Calculated properties

With r2SCAN+SOC, we obtain for the (010) facet of intermetallic Ca2AuGa (No. 38) (4.1 Å thin film) a computed energy gap of 0.0 eV. With HISS, we obtain for intermetallic AgAl (No. 123) a computed energy gap of 0.0 eV. Calculations on HfZrCoNi (Amm2) with HSE12s yield a computed energy gap of 0.0 eV. With r2SCAN, we obtain for the (110) facet of intermetallic Ti2Ag5 (No. 139) (10.2 Å thin film) a computed energy gap of 0.0 eV. Calculations on a (10-10)-cut slab of intermetallic Ti2Rh3Cu (approximately 7 Å thick, {211} in cubic notation, with manganese replacing the outermost copper) with HSEsol yield a computed energy gap of 0.0 eV. Experiment gives In3Se4 (phase not stated) an optical gap of 0.55 eV (approximate, self-doped n-type). With LDA, we obtain for a sheet of In3Se4 (R-3m) (2 layers) a computed energy gap of 0.0 eV. Calculations on the (11-20) facet of tantalum molybdenum chromium nitride Ta2MoCrN4 (No. 187) (5.7 Å thin film) with HSE06 yield a computed energy gap of 0.0 eV. Calculations on the (11-20) facet of intermetallic Ag6Cu (No. 166) (5.7 Å thin film) with HISS yield a computed energy gap of 0.0 eV.